Calculated properties

We ran HSE06 hybrid DFT on BaFeCoP₂ [I4̄m2] and found that its mean atomic volume is 17.3 Å³/atom.